r2SCAN+rVV10//rev-vdW-DF2 run on the reaction HCOOH* → CHOH* + O* on Ru(0001) precovered with 5.9 O per nm², 1.02 nm² cell (remark: not checked against measurements) finished: reaction energy (each species adsorbed separately) = 0.19 eV
RPBE//rev-vdW-DF2 run on CCCHCHCHCC(ads) → CCHCHCHCC(ads) + C(ads) on Rh(100) (remark: not checked against measurements) finished: reaction energy (each species adsorbed separately) = -0.69 eV
RPBE//rev-vdW-DF2 run on loss of one H atom from adsorbed CH2N to the Al/Ru-terminated RuAl(110) surface, leaving HCN* and H* (remark: not checked against measurements) finished: reaction energy (each species adsorbed separately) = -0.22 eV
r2SCAN+rVV10 run on Ge(110) with every top Ge atom bearing a single H, etch step (*Ge)(*GeH)2Ge• + HF(g) → (*Ge)(*GeH)2GeF + H(g) (the dangling bond taking F from HF), 1.36 nm² surface cell (remark: not checked against measurements) finished: reaction energy (from the separated reactants to the separated products) = 1.06 eV